Calculated properties

| compound | symmetry | case | theory | result |
|---|---|---|---|---|
| LaI₂Cl | #87 | - | DFT (r2SCAN) | calculated bandgap 2.80 eV |
| AuRhS₂ | #194 | - | r²SCAN+rVV10 | mean atomic volume 18.7 Å³ per atom |
| Ba₄HfO₆ | #167 | - | r²SCAN0 | total magnetic moment per atom 0.00 μB per atom |
| CoZr2N2Se2 | R-3m | (0001) surface | DFT (r2SCAN) | surface energy 0.77 J/m^2 |
| PbSn₃Nb₄O₁₂F₄ | #1 | - | r²SCAN+rVV10 | mean atomic volume 13.9 Å³ per atom |
| Ni₄Zn₂GaGe | #123 | - | DFT (r2SCAN) | total magnetic moment per atom 0.00 μB per atom |
| BaCuAu | #194 | - | r²SCAN+rVV10 | mean atomic volume 25.9 Å³ per atom |
| Lu₂TiTa₂Si₄ | #92 | - | DFT (r2SCAN) | mean energy for a set of vacant lattice sites 2.84 eV |
| ZrTaOs2 | Fm-3m | - | DFT (r2SCAN) | calculated bandgap 0.00 eV |
| Cs₂K₂MgIn₂As₄ | #50 | - | r²SCAN+rVV10 | B_0 25 GPa |
| PdAsP | #198 | - | DFT (r2SCAN) | total magnetic moment per atom 0.00 μB per atom |
| Ca7Mg2N6 | C2/m | (401) surface | r²SCAN+U | surface energy 0.85 J/m^2 |